Simulation summary

- monoclinic Ge$_3$Pb$_2$Si$_3$ in Cm: hybrid DFT (HSE06) excess enthalpy over a mechanical mixture of C2/m PbSi$_3$ and C2/m PbGe$_3$ 14.73 meV/atom